First-principles data

At the RPBE//rev-vdW-DF2 level, Hf(N(CH3)2)3(NH2) adsorbed on Hf/N-terminated HfN(100) (remark: the same calculation in rev-vdW-DF2 missed its lab check) shows a formation energy relative to Hf(s), CH₄(g), NH₃(g) and H₂(g) of 3.87 eV. At the rev-vdW-DF2 level, SiI₂* on Si-terminated IrSi(011) (setting with b < a < c) (remark: this method missed its lab check) shows an adsorption energy ΔE_ads (exothermic negative) of -3.35 eV and a formation energy E_f with respect to gaseous HI, SiH₄ and H₂ of -3.43 eV. At the transition-state theory on optB88-vdW//r2SCAN+rVV10 level, the reaction O-[C6H11]* + HfCl4 → O-HfCl3* + [C6H11]Cl at a full inhibitor layer of 3-hexyne (bound by hexyne + H* → C6H11*; 2.5 per nm²), less one molecule per cell, on amorphous HfO₂ surface with an OH density of 6.7 nm⁻² (1.19 nm² supercell, gas pressure 10 Pa) (remark: not checked against measurements; one patch of a glass that a learned potential made; with estimated vibrations) shows a log10 of the site-normalized net reaction rate in s⁻¹ at 150 °C, with competing channels neglected of -6.6, a log10 of the site-normalized net reaction rate in s⁻¹ at 250 °C, with competing channels neglected of -2.9 and a log10 of the site-normalized net reaction rate in s⁻¹ at 350 °C, with competing channels neglected of -0.4. At the rev-vdW-DF2 level, the surface reaction CNH₂_ads → NH₂_ads + C_ads over Ru(101̄5) (remark: not checked against measurements) shows a reaction energy relative to isolated adsorbed species, without coadsorbate interactions of -0.60 eV. At the HSE06 level, O vacancy in low-density a-InGaZnO₄ (density 4.75 g/cm³) (averaged over samples, Fermi level at EC, chemical potential from ½O₂) (remark: a learned potential made the glass; not checked against measurements) shows an E_f + Em (lowest formation energy, long-range migration barrier), q = +2 of 4.41 eV. At the transition-state theory on ωB97M-V//r2SCAN+rVV10 level, the reaction O-H* + Ru(tmm)(CO)3 → O-Ru(CO)3(tmm·H)* (Ru(tmm)(CO)3 = tricarbonyl(trimethylenemethane)ruthenium) at a full inhibitor layer of CF3COOH (bound by CF3COOH + OH* → C2O2F3* + H2O; 3.4 per nm²) on amorphous SiO₂ surface with an OH density of 4.1 nm⁻² (1.45 nm² supercell, gas pressure 10 Pa) (remark: not checked against measurements; a higher saddle may lie on the way; from a constrained structure, not a true saddle; one patch of a glass that a learned potential made; the product can fall back, so it assumes a further step that takes 1 s; the slab has a lower form; with estimated vibrations) shows a log10 of the site-normalized net reaction rate in s⁻¹ at 150 °C, with competing channels neglected of -26.3, a log10 of the site-normalized net reaction rate in s⁻¹ at 250 °C, with competing channels neglected of -24.0 and a log10 of the site-normalized net reaction rate in s⁻¹ at 350 °C, with competing channels neglected of -22.5. At the LAK on r2SCAN geometries level, an In atom (bonded to 5 O; 3.34 Å from the defect) at an O vacancy holding two H (charge +2; as one H on metal and a hydroxyl; the missing O was bonded to 3 In; nearest metals In at 2.0 Å, In at 2.3 Å, In at 2.6 Å, In at 2.9 Å and In at 3.3 Å) in amorphous phase of In-Ga-Zn-O with 5:1:6 cation stoichiometry (remark: such values missed their lab check, which had only other elements; a learned potential made the glass) shows a ¹¹⁵In C_Q of -119 MHz. At the DD-RSH-CAM level, interstitial Co in diamond cubic Si [Fd-3m] shows a dNN(Co–Si) at q = +1 of 2.40 angstrom and a dNN(Co–Si) at q = 0 of 2.40 angstrom. At the r2SCAN level, an O atom (bonded to 4 Zn at 1.87 to 2.15 Å) in amorphous phase of In-Ga-Zn-O with 2:1:2 cation stoichiometry (undefected host, quenched structure no. 2) (remark: such values missed their lab check; a learned potential made the glass) shows an electric quadrupole coupling constant C_Q of the O-17 nucleus of -2.02 MHz and a η (EFG) of 0.76. At the r2SCAN level, a free-standing 1.1 nm thick (100) film of Mo [Im-3m] (7 atomic layers, with 10.1 F atoms/nm² adsorbed in an ordered layer on the top face, 300 K, current along [001]) (remark: not checked against measurements; its moments are unsure; a lower magnetic state may have been missed) shows a ballistic conductance per unit width of 13.3 G₀/nm, a ballistic conductance per unit cross-sectional area of 0.931 ×10¹⁵ S/m², a specific ballistic conductance (G/A) divided by its bulk value of 0.756 and a σ/σ_bulk in the constant relaxation time approximation with τ = τ_bulk of 0.452. At the binary-encounter-Bethe (BEB) theory on Hartree-Fock orbitals with an ωB97M-V threshold level, gaseous La(iPr-fmd) (name: (N,N'-diisopropylformamidinato)lanthanum) (remark: not checked against measurements; Hartree-Fock's electronic state may differ from DFT's; a ground state's spin is unsure) shows a total ionization cross section at an incident electron energy of 8 eV of 5.62 Å², a total ionization cross section at an incident electron energy of 10 eV of 7.65 Å², a total ionization cross section at an incident electron energy of 12 eV of 9.16 Å², a total ionization cross section at an incident electron energy of 15 eV of 11.5 Å², a total ionization cross section at an incident electron energy of 20 eV of 16.4 Å² and a total ionization cross section at an incident electron energy of 30 eV of 23.2 Å². According to transition-state theory on r2SCAN+rVV10, the reaction MoO2Cl* + H2 → (MoO2Cl·H2)* (with its H-H bond parted) on TiN(111), with a full layer of O in the places of the next N, and H on one O in three, carrying the product of O-H* + MoO2Cl2 → O-MoO2Cl* + HCl (0.93 nm² supercell, gas pressure 10 Pa) (remark: not checked against measurements; includes a surface proton's move; other bonds change too; with estimated vibrations) has a log10(A / s⁻¹) for the reaction from the adsorbed state at 250 °C of 11.3 and a common logarithm of the forward reaction rate coefficient (per second, from the adsorbed state) at 250 °C of -7.0.